Computed values

Compound & System & Functional & Quadrupole coupling eQVzz/h of ⁶⁹Ga [MHz] & Net spin on the atom (in its Voronoi cell) [electrons] \\
\hline
wurtzite GaN & complex formed by a B-for-Ga substitution and an As-for-N substitution, charge +1, spin 1/2, about Cs symmetry, nucleus: Ga with 3 N at 1.92 to 1.93 Å and 1 As at 2.31 Å, 2.31 Å from the atom with the most spin & r2SCAN on HSE06 geometries & 16.2 & 0.011 \\
β-Ga$_{2}$O$_{3}$ & Ag-for-Ga substitution, charge 0, spin 1, on the Ga site with 6 O at a mean 2.00 Å, about Cs symmetry, nucleus: Ga with 6 O at 1.93 to 2.09 Å, 3.13 Å from the atom with the most spin, mean of 2 alike & r2SCAN on HSE06 geometries & 12.0 & -0.003 \\